Relaxed structures from a DFT study of Pt on Si's site next to Zn on Si's site in Si (Fd-3m)

They can include metastable forms, forms that only their symmetry keeps from distorting, and reference structures, such as a clean host or a free molecule. Many lattices were held, and may come from another functional. Learned potentials proposed many of the starting structures, and made any amorphous part.

A supercell with the defect (1 Pt, 214 Si and 1 Zn atoms, charge -1, net moment 1 μB), relaxed in HSE06:
216
Lattice="16.3327 0 0 0 0 16.3327 0 -16.3327 0" pbc="T T T"
Si 11.58 -15.637 0.647
Si 14.304 -2.03 0.65
Si 0.686 -15.648 0.676
Si 6.113 -15.634 0.688
Si 3.403 -12.919 0.679
Si 8.853 -12.936 0.685
Si 14.294 -12.925 0.675
Si 0.69 -10.208 0.679
Si 6.131 -10.203 0.685
Si 11.57 -10.205 0.683
Si 3.408 -7.479 0.685
Si 8.858 -7.459 0.696
Si 14.309 -7.499 0.688
Si 0.674 -4.758 0.686
Si 6.152 -4.753 0.696
Si 11.658 -4.754 0.676
Si 3.407 -2.041 0.683
Si 8.856 -1.953 0.676
Zn 10.067 -3.545 1.942
Si 4.755 -14.279 2.043
Si 10.219 -14.307 2.036
Si 15.652 -14.291 2.035
Si 2.04 -11.569 2.042
Si 7.491 -11.571 2.043
Si 12.93 -11.57 2.041
Si 4.755 -8.855 2.046
Si 15.664 -8.856 2.042
Si 10.21 -8.842 2.045
Si 2.04 -6.12 2.043
Si 12.951 -6.138 2.033
Si 4.77 -3.402 2.045
Si 15.636 -3.392 2.038
Si 2.041 -0.681 2.041
Si 7.473 -0.66 2.033
Si 12.928 -0.678 1.99
Si 7.485 -6.126 2.082
Pt 11.575 -2.038 3.331
Si 3.403 -15.653 3.404
Si 8.882 -15.698 3.397
Si 14.28 -15.664 3.374
Si 0.68 -12.933 3.398
Si 6.137 -12.941 3.403
Si 11.568 -12.937 3.399
Si 3.397 -10.214 3.405
Si 8.848 -10.207 3.405
Si 14.291 -10.208 3.402
Si 0.67 -7.474 3.403
Si 6.112 -7.499 3.405
Si 11.565 -7.473 3.404
Si 3.405 -4.762 3.405
Si 14.246 -4.729 3.399
Si 0.674 -2.042 3.4
Si 6.137 -2.045 3.404
Si 8.817 -4.794 3.488
Si 2.036 -14.295 4.763
Si 7.51 -14.314 4.76
Si 12.928 -14.308 4.751
Si 4.767 -11.578 4.765
Si 10.209 -11.573 4.761
Si 15.649 -11.576 4.761
Si 7.482 -8.851 4.77
Si 2.035 -8.844 4.764
Si 12.924 -8.842 4.759
Si 4.76 -6.128 4.768
Si 10.187 -6.149 4.794
Si 15.63 -6.1 4.761
Si 2.038 -3.401 4.761
Si 7.462 -3.423 4.794
Si 12.831 -3.366 4.764
Si 10.248 -0.778 4.762
Si 4.768 -0.687 4.76
Si 15.634 -0.684 4.751
Si 0.668 -15.659 6.117
Si 6.13 -15.657 6.122
Si 11.568 -15.683 6.106
Si 3.401 -12.935 6.123
Si 8.849 -12.936 6.122
Si 14.286 -12.943 6.117
Si 0.678 -10.211 6.123
Si 6.123 -10.213 6.126
Si 11.568 -10.21 6.124
Si 3.399 -7.488 6.126
Si 8.847 -7.509 6.148
Si 14.285 -7.48 6.122
Si 0.675 -4.761 6.123
Si 6.102 -4.764 6.148
Si 11.549 -4.778 6.138
Si 8.837 -2.063 6.136
Si 3.4 -2.042 6.124
Si 14.259 -2.043 6.106
Si 4.765 -14.294 7.481
Si 10.207 -14.307 7.473
Si 15.65 -14.294 7.483
Si 2.042 -11.57 7.484
Si 7.486 -11.575 7.486
Si 12.93 -11.576 7.479
Si 10.206 -8.864 7.501
Si 4.763 -8.848 7.487
Si 15.648 -8.847 7.48
Si 2.037 -6.125 7.485
Si 7.483 -6.128 7.491
Si 12.926 -6.13 7.493
Si 4.746 -3.405 7.501
Si 10.199 -3.413 7.5
Si 15.636 -3.402 7.473
Si 2.035 -0.681 7.479
Si 7.481 -0.686 7.49
Si 12.928 -0.683 7.49
Si 3.401 -15.655 8.84
Si 8.845 -15.657 8.845
Si 14.291 -15.653 8.846
Si 0.68 -12.931 8.843
Si 6.123 -12.933 8.845
Si 11.569 -12.94 8.837
Si 3.403 -10.209 8.847
Si 14.289 -10.21 8.843
Si 0.677 -7.488 8.845
Si 14.287 -4.764 8.846
Si 0.671 -2.042 8.837
Si 11.566 -2.046 8.849
Si 8.844 -10.216 8.855
Si 6.124 -7.488 8.852
Si 11.564 -7.491 8.853
Si 3.393 -4.767 8.856
Si 8.841 -4.77 8.86
Si 6.12 -2.046 8.852
Si 2.044 -14.29 10.204
Si 7.486 -14.291 10.207
Si 12.932 -14.292 10.206
Si 4.765 -11.569 10.208
Si 10.21 -11.573 10.203
Si 15.654 -11.567 10.204
Si 2.042 -8.846 10.209
Si 7.488 -8.846 10.214
Si 12.931 -8.848 10.207
Si 4.766 -6.124 10.214
Si 10.207 -6.128 10.216
Si 15.651 -6.124 10.207
Si 2.037 -3.4 10.203
Si 7.483 -3.404 10.216
Si 12.929 -3.404 10.21
Si 4.762 -0.679 10.206
Si 10.207 -0.683 10.21
Si 15.653 -0.68 10.206
Si 0.684 -15.651 11.564
Si 6.125 -15.654 11.568
Si 11.569 -15.649 11.567
Si 3.404 -12.93 11.568
Si 8.846 -12.921 11.563
Si 14.292 -12.927 11.565
Si 0.68 -10.207 11.569
Si 6.126 -10.206 11.571
Si 11.569 -10.208 11.564
Si 3.405 -7.486 11.573
Si 8.847 -7.485 11.581
Si 14.29 -7.486 11.569
Si 0.689 -4.766 11.562
Si 6.126 -4.763 11.581
Si 11.569 -4.764 11.574
Si 3.403 -2.042 11.564
Si 8.846 -2.042 11.574
Si 14.293 -2.041 11.567
Si 4.767 -14.29 12.93
Si 10.209 -14.274 12.917
Si 15.655 -14.288 12.923
Si 2.044 -11.567 12.929
Si 7.489 -11.563 12.934
Si 12.935 -11.56 12.924
Si 4.77 -8.843 12.936
Si 10.213 -8.848 12.933
Si 15.654 -8.843 12.93
Si 2.047 -6.122 12.935
Si 7.496 -6.115 12.949
Si 12.933 -6.125 12.932
Si 4.763 -3.397 12.934
Si 10.21 -3.401 12.937
Si 15.67 -3.402 12.916
Si 2.05 -0.676 12.923
Si 7.486 -0.677 12.933
Si 12.93 -0.681 12.931
Si 3.408 -15.652 14.291
Si 8.852 -15.631 14.272
Si 14.295 -15.647 14.285
Si 0.681 -12.928 14.289
Si 6.128 -12.928 14.292
Si 11.571 -12.916 14.28
Si 3.405 -10.205 14.292
Si 8.85 -10.203 14.299
Si 14.293 -10.203 14.291
Si 0.683 -7.483 14.293
Si 6.131 -7.48 14.301
Si 11.568 -7.483 14.296
Si 3.408 -4.761 14.3
Si 8.859 -4.751 14.318
Si 14.313 -4.759 14.272
Si 0.694 -2.04 14.28
Si 6.128 -2.043 14.296
Si 11.57 -2.039 14.296
Si 2.047 -14.287 15.65
Si 12.937 -14.272 15.633
Si 12.963 -3.405 15.628
Si 15.671 -0.673 15.635
Si 10.205 -0.648 15.627
Si 7.488 -14.29 15.653
Si 4.77 -11.562 15.652
Si 10.211 -11.569 15.656
Si 15.657 -11.563 15.651
Si 2.048 -8.841 15.654
Si 7.499 -8.831 15.666
Si 12.934 -8.843 15.655
Si 4.779 -6.112 15.666
Si 10.243 -6.101 15.676
Si 15.653 -6.123 15.654
Si 2.042 -3.4 15.656
Si 7.51 -3.368 15.676
Si 4.768 -0.677 15.656
